At the r²SCAN+rVV10 level, Ge3P5 (space group Cm, No. 8) shows a phonon mean free path at which the normalized cumulative κL reaches 0.5 (BTE with r2SCAN, T = 300 K) of 88.6 nm and a Γ_4ph/Γ_total of heat-carrying phonons at room temperature (r2SCAN, BTE) of 8.0 %. According to r²SCAN+rVV10, Ru2TiGe (space group P63/mmc, No. 194) has a phonon mean free path at which the normalized cumulative κL reaches 0.5 (BTE with r2SCAN, T = 300 K) of 6.3 nm, a Γ_4ph/Γ_total of heat-carrying phonons at room temperature (r2SCAN, BTE) of 13.8 % and an increase in lattice thermal conductivity on isotopic purification at room temperature (dispersion-corrected r2SCAN) of 1.0 %.